beta-gallium oxide (C2/m), vanadium at the Ga position, Ga(oct) site, q = +2, N_def = 1×10²⁶ m⁻³, no scattering by free electrons or holes, cell edges a > c > b
functional: PBEsol (partly with r2SCAN force constants) + T-matrix and Boltzmann transport
remark: the same calculation in r2SCAN missed its lab check on dopants that give free carriers; the defect's scattering is probably a little low; the change in the bonds probably reaches beyond the atoms calculated
lattice thermal conductivity at 300 K (along a): 10.6 W/(m K)
lattice thermal conductivity at 300 K (along b): 16.5 W/(m K)
lattice thermal conductivity at 300 K (perpendicular to a and b): 13.7 W/(m K)

4H-silicon carbide (P6₃mc), Zn at the Si position, polytype 4H, h site of the Si sublattice, defect charge -1, spin moment 1 μ_B, 1×10²⁰ defects per cm³, excluding scattering by free carriers
functional: r2SCAN + T-matrix and Boltzmann transport
remark: this method missed its lab check on dopants that give free carriers; the defect's scattering is probably a little low; leaves out scattering by the defect's spin or reorientation; rough, as its electronic state depends on the k-points
lattice thermal conductivity at 300 K (perpendicular to c): 186 W/(m K)
lattice thermal conductivity at 300 K (along c): 169 W/(m K)

ZnTe (zinc telluride), O at the Te position, charge q = 0, with off-site relaxation of O, n_def = 1×10²⁰ cm⁻³
functional: HSE06 (partly with r2SCAN force constants) + T-matrix and Boltzmann transport
remark: the same calculation in r2SCAN missed its lab check
lattice thermal conductivity at 300 K (free paths limited by boundaries to 20 nm): 2.16 W/(m K)
lattice thermal conductivity at 300 K (free paths limited by boundaries to 100 nm): 3.79 W/(m K)
lattice thermal conductivity at 300 K (free paths limited by boundaries to 1000 nm): 6.22 W/(m K)

C (Fd-3m), Cr on C's site, charge +1, 1 unpaired electron, no free-carrier scattering, 1e20 defects/cm³
functional: r2SCAN + T-matrix and Boltzmann transport
remark: this method missed its lab check on dopants that give free carriers; leaves out scattering by the defect's spin or reorientation; rough, as its electronic state depends on the k-points; sensitive to a small gap between the defect's levels
lattice thermal conductivity at 300 K (free paths limited by boundaries to 20 nm): 59.9 W/(m K)
lattice thermal conductivity at 300 K (free paths limited by boundaries to 100 nm): 151 W/(m K)
lattice thermal conductivity at 300 K (free paths limited by boundaries to 1000 nm): 263 W/(m K)

GaN (gallium nitride), Co at the Ga position, direction-averaged, defect charge +2, carrier-phonon scattering not included
functional: PBEsol (partly with r2SCAN force constants) + T-matrix and Boltzmann transport
remark: the same calculation in r2SCAN missed its lab check on dopants that give free carriers; the defect's scattering is probably a little low; the change in the bonds probably reaches beyond the atoms calculated; from a small supercell, whose images affect the defect strongly
lattice thermal conductivity at 300 K (1e17 defects/cm³): 224 W/(m K)
lattice thermal conductivity at 300 K (1e18 defects/cm³): 222 W/(m K)
lattice thermal conductivity at 300 K (1e19 defects/cm³): 208 W/(m K)
lattice thermal conductivity at 300 K (1e20 defects/cm³): 151 W/(m K)
lattice thermal conductivity at 300 K (1e21 defects/cm³): 83.4 W/(m K)

wurtzite beryllium oxide, N in an interstitial position, direction-averaged, defect charge -1, carrier-phonon scattering not included
functional: HSE06 (partly with r2SCAN force constants) + T-matrix and Boltzmann transport
remark: the same calculation in r2SCAN missed its lab check on dopants that give free carriers; the defect's scattering is probably a little low
lattice thermal conductivity at 300 K (1e17 defects/cm³): 382 W/(m K)
lattice thermal conductivity at 300 K (1e18 defects/cm³): 375 W/(m K)
lattice thermal conductivity at 300 K (1e19 defects/cm³): 325 W/(m K)
lattice thermal conductivity at 300 K (1e20 defects/cm³): 164 W/(m K)
lattice thermal conductivity at 300 K (1e21 defects/cm³): 50.0 W/(m K)

rutile tin dioxide, Cl at the O position, direction-averaged, defect charge +1, carrier-phonon scattering not included
functional: HSE06 (partly with r2SCAN force constants) + T-matrix and Boltzmann transport
remark: the same calculation in r2SCAN missed its lab check on dopants that give free carriers; the defect's scattering is probably a little low; rough, as an atom is too loosely held to be harmonic
lattice thermal conductivity at 300 K (1e17 defects/cm³): 47.7 W/(m K)
lattice thermal conductivity at 300 K (1e18 defects/cm³): 47.6 W/(m K)
lattice thermal conductivity at 300 K (1e19 defects/cm³): 46.4 W/(m K)
lattice thermal conductivity at 300 K (1e20 defects/cm³): 38.5 W/(m K)
lattice thermal conductivity at 300 K (1e21 defects/cm³): 19.3 W/(m K)

zinc-blende boron arsenide, S at the As position, charge state q = 0, spin S = 1/2, defect density 1×10²⁰ cm⁻³
functional: r2SCAN + T-matrix and Boltzmann transport
remark: this method missed its lab check; leaves out scattering by the defect's spin or reorientation
lattice thermal conductivity at 300 K (free paths limited by boundaries to 20 nm): 19.5 W/(m K)
lattice thermal conductivity at 300 K (free paths limited by boundaries to 100 nm): 53.3 W/(m K)
lattice thermal conductivity at 300 K (free paths limited by boundaries to 1000 nm): 105 W/(m K)

ZnInGaO4 (R3m), V on In's site, ordered model, charge +1, 1 unpaired electron, no free-carrier scattering, 1e20 defects/cm³, averaged over directions
functional: PBEsol (partly with r2SCAN force constants) + T-matrix and Boltzmann transport
remark: the same calculation in r2SCAN missed its lab check on dopants that give free carriers; the defect's scattering is probably a little low; leaves out scattering by the defect's spin or reorientation; the change in the bonds probably reaches beyond the atoms calculated; the real, disordered material conducts heat much less well; sensitive to a small gap between the defect's levels
lattice thermal conductivity at 300 K (free paths limited by boundaries to 20 nm): 4.82 W/(m K)
lattice thermal conductivity at 300 K (free paths limited by boundaries to 100 nm): 8.06 W/(m K)
lattice thermal conductivity at 300 K (free paths limited by boundaries to 1000 nm): 13.2 W/(m K)

β-silicon nitride, Se at the N position, N 2c site on the threefold axis, -1 charge state, free-carrier scattering neglected, directionally averaged
functional: PBEsol (partly with r2SCAN force constants) + T-matrix and Boltzmann transport
remark: the same calculation in r2SCAN missed its lab check on dopants that give free carriers; the defect's scattering is probably a little low; may not be converged in the phonon mesh; this method makes the pure crystal's conductivity far too high
lattice thermal conductivity at 300 K (1e17 defects/cm³): 162 W/(m K)
lattice thermal conductivity at 300 K (1e18 defects/cm³): 157 W/(m K)
lattice thermal conductivity at 300 K (1e19 defects/cm³): 126 W/(m K)
lattice thermal conductivity at 300 K (1e20 defects/cm³): 61.3 W/(m K)

bixbyite In2O3 (Ia-3), Cr on In's site, C2-symmetric In site, neutral, 3 unpaired electrons, 1e20 defects/cm³
functional: HSE06 (partly with r2SCAN force constants) + T-matrix and Boltzmann transport
remark: the same calculation in r2SCAN missed its lab check; leaves out scattering by the defect's spin or reorientation
lattice thermal conductivity at 300 K (with only the defect's mass change): 12.5 W/(m K)
lattice thermal conductivity at 300 K (with only the defect's force-constant change): 12.5 W/(m K)

zinc-blende InAs (F-43m), Cd on In's site, charge -1, no free-carrier scattering, 1e20 defects/cm³
functional: HSE06 (partly with r2SCAN force constants) + T-matrix and Boltzmann transport
remark: the same calculation in r2SCAN missed its lab check on dopants that give free carriers; the defect's scattering is probably a little low
lattice thermal conductivity at 300 K (with only the defect's force-constant change): 22.4 W/(m K)